At the PBEsol level, a neutral Y vacancy in YV2Al4 (I4/mmm) (28-atom cell) shows a density of states within about 0.4 eV of the Fermi level of 0.760 states/eV per atom. At the SCAN+rVV10 level, Sn replacing Al (site 1 of 2) in aluminum hafnium zirconium carbide (Al4Hf2ZrC6) (R-3m) (1 of 16 replaced) shows a density of states within about 0.4 eV of the Fermi level of 0.115 states/eV per atom. According to r²SCAN, Ti3Cu2Pb3 intermetallic (P-62m) has a density of states within about 0.4 eV of the Fermi level of 0.727 states/eV per atom. According to PBEsol, a neutral O interstitial in Sr (Im-3m) (32-atom cell) has a density of states within about 0.4 eV of the Fermi level of 1.304 states/eV per atom. At the LDA level, B2 nickel monoaluminide (Pm-3m) shows a density of states within about 0.4 eV of the Fermi level of 0.448 states/eV per atom. At the PBEsol level, La substituting for Ca (next to 8 Ag) in Ca3Ag2Ga (P4/mmm) (3.7% La) shows a density of states within about 0.4 eV of the Fermi level of 0.631 states/eV per atom. At the WC level, Ag4Sn intermetallic (I4/m) shows a density of states within about 0.4 eV of the Fermi level of 0.278 states/eV per atom. According to LDA, Sc replacing Ti in TiMoMn4 intermetallic (F-43m) (1 of 4 replaced) has a density of states within about 0.4 eV of the Fermi level of 1.467 states/eV per atom. At the LDA (VWN) level, lanthanum indium gallium germanide (La6In2GaGe) (F222) shows a density of states within about 0.4 eV of the Fermi level of 0.961 states/eV per atom. According to SOGGA11, Ag2Cu7 (R-3) has a density of states within about 0.4 eV of the Fermi level of 0.306 states/eV per atom. According to PBEsol, Mg2ScPd2 (P-3m1) has a density of states within about 0.4 eV of the Fermi level of 0.549 states/eV per atom. At the optB88-vdW level, Ge replacing C (site 7 of 7) in C7Si6Ta (R3m) (14.3% Ge-doped) shows a density of states within about 0.4 eV of the Fermi level of 0.213 states/eV per atom.